DFT results

GaAl3N4 (P-43m), temperature: 300, grain: 20 by Boltzmann equation in PET-MAD, on a structure that the potential relaxed and DFT didn't → direction-averaged κ_L for 20 nm grains at 300 K from the phonon BTE with an MLIP 17.75 W/m-K